DFT results

Compound	Space group	System	Functional	Remark	Result
Sc5Co4Cu	P4/mmm	-	SevenNet-l3i5 (machine-learned potential)	without LO-TO splitting	highest Γ-point phonon frequency 291 cm⁻¹
Lu2Si2O7	P21/c	neutral Si vacancy, 44-atom cell	DD-r²SCANH	-	calculated HOMO-LUMO energy gap ΔEHL 5.046 eV; cell spin magnetic moment 4 Bohr magnetons; maximum atom-resolved spin moment 0.778 Bohr magnetons
V3Ta2NbC6	P4mm	-	r²SCAN+D3(BJ)	-	density of states within about 0.4 eV of the Fermi energy 0.449 states/eV per atom
InGa4BP6	Cm	-	MACE-MPA-0 (machine-learned potential)	-	shear modulus (VRH average) 38.05 GPa; Young's modulus (Voigt–Reuss–Hill average) 98.06 GPa; isotropic Poisson ratio (VRH) 0.289; Vickers hardness (empirical model) 5.745 GPa; longitudinal sound velocity vl (polycrystalline) 5.638 km/s; transverse elastic wave velocity in the polycrystal 3.073 km/s
Sr5Sn3	Fmmm	Si atom occupying a Sn lattice site (8-fold site), substituted fraction x = 1/12	PBEsol+D3(BJ)	doubtful: it includes the strain energy of another functional's geometry	ΔE_sub 1.18 eV
YScAl2N4	R3m	(11-20) surface, 6.2 Å film	HISS	-	electron affinity χ 1.77 eV
Mg2Cd3STe4	R3m	(11-20) facet, film thickness 6.7 Å	PBEsol	-	IP 5.46 eV
SrAu4CuGa2	R-3m	-	BEEF-vdW	doubtful: it includes the strain energy of another functional's geometry	formation energy -0.30 eV atom⁻¹
ZnMoF6	C2/m	atomically thin sheet, 2-layer-thick film	HLE17	-	electron affinity χ 8.57 eV
SrMg2Zn2	I4/mmm	(100) facet, film thickness 11.0 Å	HSEsol	-	E_vac − EF 3.32 eV
Ca3Pd2Ag	P4/mmm	(110) facet, film thickness 7.5 Å	BEEF-vdW	-	E_vac − EF 3.25 eV
CrB-type ScSi	Cmcm	(100) surface, 5.9 Å film	HSE06	doubtful: it includes the strain energy of another functional's geometry	surface energy γ 1.98 J/m²
Mg5Rh4Ga2	P-1	(001) facet, film thickness 14.9 Å	optB86b-vdW	doubtful: it includes the strain energy of another functional's geometry	surface energy γ 1.80 J/m²
LuCuAl	P31m	neutral Al-on-Lu antisite, supercell of 27 atoms	r2SCAN	-	density of states within about 0.4 eV of the Fermi energy 0.445 states/eV per atom
GaB2P3	Imm2	(100) facet, film thickness 10.1 Å	N12	doubtful: it includes the strain energy of another functional's geometry	surface energy γ 1.08 J/m²
FeCoNi3	I4mm	(110) facet, film thickness 3.5 Å	LDA	doubtful: it includes the strain energy of another functional's geometry	surface energy γ 3.30 J/m²
K2PtIBr3	Amm2	-	TPSS	doubtful	hole effective mass (harmonic mean over directions) 2.325 m_0
Co2Pt	Pnma	(100) surface, 5.1 Å film	HSE03	doubtful: the cells may be in different spin or electronic states, so their differences needn't come from the stated change	E_vac − EF 4.55 eV
Mn2FePd3Ni3	R32	-	r²SCAN+rVV10	not the ground state; doubtful: it includes the strain energy of another functional's geometry	formation energy -0.09 eV atom⁻¹
ordered Hf0.2Ti0.8C	I4/m	Sc atom occupying a Ti lattice site, substituted fraction x = 1/12	r²SCAN-L	-	density of states within about 0.4 eV of the Fermi energy 0.170 states/eV per atom
CsSnBiBr6	P-31c	-	HSE06	-	calculated bandgap 3.26 eV
KBr3	P-1	(001) surface, 14.0 Å film	HSE06	-	electron affinity χ 3.99 eV
Mn2Ni4Zn3	C2/m	-	HSE06	doubtful: it includes the strain energy of another functional's geometry	formation energy -0.18 eV atom⁻¹
BiTlF6	R-3	Pb atom occupying a Bi lattice site, substituted fraction x = 1/4	HSE06	-	calculated max. energy gap near EF 1.694 eV; calculated HOMO-LUMO energy gap ΔEHL 1.155 eV; cell spin magnetic moment 1 Bohr magnetons; maximum atom-resolved spin moment 0.379 Bohr magnetons
Ir8Pt	I4/mmm	(101) facet, film thickness 6.9 Å	MACE-MPA-0 (machine-learned potential)	-	surface energy γ 2.72 J/m²
Pd3Al	Pm-3m	-	MACE-MPA-0 (machine-learned potential)	-	shear modulus (VRH average) 55.72 GPa; Young's modulus (Voigt–Reuss–Hill average) 148.5 GPa; single-crystal elastic constant C11 189.3 GPa; single-crystal elastic constant C12 127.5 GPa; single-crystal elastic constant C44 82.60 GPa; isotropic Poisson ratio (VRH) 0.333
Zr2MoGe6	C222	(001) facet, film thickness 20.6 Å	r²SCAN+SOC	doubtful	density of states within about 0.2 eV of the Fermi energy 0.382 states/eV per atom
BaCa2Sn	Cmcm	(001) surface, 4.5 Å film	r²SCAN+SOC	-	E_vac − EF 2.35 eV
Cr2Cu2SbS6	C2/m	-	r2SCAN	-	mass density 3.842 g/cm^3; average nearest-neighbor distance 2.254 angstrom; a 6.316 angstrom; lattice parameter b 10.91 angstrom; c-axis lattice parameter 7.166 angstrom; conventional-cell β 107.3 degrees
WAg	Cmme	(010) facet, film thickness 8.9 Å	r²SCAN+D3(BJ)-ATM	-	density of states within about 0.2 eV of the Fermi energy 0.470 states/eV per atom
vanadium disilicide	I4/mmm	neutral H at an interstitial site, supercell of 27 atoms	OFR2	-	density of states within about 0.4 eV of the Fermi energy 0.394 states/eV per atom
ZrPt2Se5Te	Cm	atomically thin sheet, 1-layer slab	TASK	-	calculated lowest direct bandgap 1.260 eV